First-principles data

* V_O–2H complex near the interface of a-HfO$_2$ on a-InGaZn$_4$O$_7$, depth in a-InGaZn$_4$O$_7$ = 1.8 Å, relative to interface 1: r2SCAN (remark: one site in one model; a lower structure may be missing; the passivant doesn't stay bonded at the defect; binding against interstitial H probably comes from the glass's unlike sites, not an attraction; not checked against measurements) binding energy (positive if bound) relative to 2 separate atoms of interstitial H 5.8 Å into the amorphous InGaZn4O7 (Fermi level at mid-gap of amorphous InGaZn4O7) 0.65 eV